DFT results

When intermetallic WMo₈ [I4/mmm, No. 139] is calculated with hybrid DFT (HSE06), the density of states within about 0.4 eV of the Fermi level is 0.469 states/eV per atom. When Ga at the Tl position in intermetallic YbPdTl [P31m, No. 157] (1/9 substitution) is calculated with DFT-PBEsol, the density of states within about 0.4 eV of the Fermi level is 3.839 states/eV per atom. We ran DFT (r2SCAN) on the (001) facet of Pb₃SeTe₂ [Immm, No. 71] (13.4 Å slab) and found that its mean distance to the nearest neighbour is 3.023 Å, its distance between the film's outermost nuclei is 11.68 Å and its shortest distance between two atoms is 2.897 Å. We ran rVV10 on a neutral vanadium vacancy (site 4 of 4) in MoV₄SSe₉ [R3m, No. 160] (45-atom host supercell) and found that its density of states within about 0.4 eV of the Fermi level is 0.465 states/eV per atom, its spin polarisation near the Fermi level is -12.94 % and its largest spin moment on one atom is 0.933 μB. When Pt substituting for Ag (site 3 of 4) in Pd3Ag7 [P-1] (1 in 21) is calculated with r2SCAN-L (remark: doubtful: it includes the strain energy of another functional's geometry), the substitution energy is 0.02 eV. We ran WC on a neutral Al vacancy in intermetallic TaRh₂Al [I4/mmm, No. 139] (32-atom cell, chemical potentials of the pure elements) (remark: doubtful: it includes the strain energy of another functional's geometry) and found that its defect formation energy is 2.61 eV. We ran revTPSS on the (11-20) facet of ordered AlP₀.₄As₀.₄Sb₀.₂ [R3m, No. 160] (8.0 Å slab) and found that its electron affinity is 4.28 eV. When neutral antisite K on the Na sublattice in potassium sodium sulfide (KNaS) [P4/nmm, No. 129] (24-atom cell, chemical potentials of the pure elements) is calculated with DFT-PBEsol, the defect formation energy is 0.50 eV.